crystal & symmetry & theory & total magnetic moment per atom [μ_B/atom] \\
\hline
rock salt PbTe & Fm-3m, no. 225 & r2SCAN+rVV10 & 0.00 \\
Zr$_{2}$GaN & P6$_{3}$/mmc, no. 194 & DFT (r2SCAN) & 0.00 \\